Crystal, Space group, Case, Theory, (0/+1) CTL above the VBM [eV], (0/+1) CTL below the CBM [eV]
Ba2BiInS5, Cmc21, "La on Ba's site, site 4a at 0 0.13 0.37", HSE06 hybrid DFT, 2.27, 0.00